Calculated properties

Formula & Space group & System & Theory & Result \\
\hline
tetragonal Zr$_{4}$InGe & P4/mcc & - & HSE & DOS within ~0.4 eV of E$_{F}$ 0.653 states/eV per atom \\
tetragonal RuZn$_{3}$ & I4/mmm & - & HSE & DOS within ~0.4 eV of E$_{F}$ 0.329 states/eV per atom \\
triclinic Ti$_{3}$Se$_{5}$ & P$\bar{1}$ & I replacing Se (I$_{Se}$) (site 3 of 5), 1/20 substitution & GFN1-xTB (tight binding) & DOS within ~0.4 eV of E$_{F}$ 2.511 states/eV per atom \\
Pd5Au2Cu & Pbam & neutral Pd vacancy (site 3 of 3), 32-atom cell & WC & DOS within ~0.4 eV of E$_{F}$ 1.134 states/eV per atom \\
rhombohedral Ni$_{3}$AuSb$_{8}$ & R$\bar{3}$ & neutral Ni-on-Sb antisite (Ni$_{Sb}$) (next to 3 Ni and 1 Sb), simulation box of 48 atoms & AM05 & DOS within ~0.4 eV of E$_{F}$ 0.471 states/eV per atom \\
trigonal Ga$_{3}$BiSb$_{2}$Se$_{6}$Te$_{3}$ & P31m & - & r²SCAN-L & DOS within ~0.4 eV of E$_{F}$ 0.124 states/eV per atom \\
monoclinic MgNb$_{3}$O$_{8}$ & Cm & - & GGA-PBEsol & DOS within ~0.4 eV of E$_{F}$ 0.207 states/eV per atom; G$_{H}$ 55.30 GPa; E$_{VRH}$ 147.9 GPa; Voigt-Reuss-Hill Poisson ratio ν$_{VRH}$ 0.337 \\
monoclinic YZr$_{5}$N$_{6}$ & C2/m & - & r²SCAN+rVV10 & DOS within ~0.4 eV of E$_{F}$ 0.299 states/eV per atom \\
tetragonal LaRuIn$_{5}$ & P4/mmm & - & HSE & DOS within ~0.4 eV of E$_{F}$ 0.343 states/eV per atom \\
orthorhombic MgLa$_{2}$Ir$_{3}$Ge$_{4}$ & C222 & Pb replacing Ge (Pb$_{Ge}$) (site 1 of 3), 1/12 substitution & GGA-PBEsol & DOS within ~0.4 eV of E$_{F}$ 0.581 states/eV per atom \\
hexagonal MgTi$_{4}$InN$_{2}$ & P$\bar{6}$m2 & O replacing N (O$_{N}$), 1/8 substitution & GGA-PBEsol & DOS within ~0.4 eV of E$_{F}$ 0.585 states/eV per atom \\
Co7Cu3 & P3m1 & - & DFT-LDA & DOS within ~0.4 eV of E$_{F}$ 0.903 states/eV per atom; spin polarisation in the vicinity of the Fermi level -37.77 %; largest local spin magnetic moment μ$_{spin}$ 1.563 Bohr magnetons \\